Computed values

At the DFT-r2SCAN level, La2TeS2 (Fddd) shows a mixing energy relative to La2Te3 and La2S3 in the Fddd structure of -11.77 meV per atom.
At the DFT-HSE06 level, La8STe11 (C2) shows a mixing energy relative to La2Te3 and La2S3 in the Fddd structure of 10.04 meV per atom.